Computed values

optB88-vdW//r2SCAN+rVV10 run on methylated amorphous SiO2 with 2.8 × 10¹⁴ Si-CH3/cm² and 1.4 × 10¹⁴ OH/cm² (SiOCH model), reaction Ru(dmbd)(CO)3 → Ru(dmbd)(CO)2* + CO (Ru(dmbd)(CO)3 = tricarbonyl(2,3-dimethylbutadiene)ruthenium), 1.45 nm² cell (remark: r2SCAN+rVV10 missed its lab check on barriers; one patch of a glass that a learned potential made; the slab may have a lower form) finished: energy barrier with respect to the adsorbed state = 1.58 eV, ΔE‡ relative to the separated reactants = 0.69 eV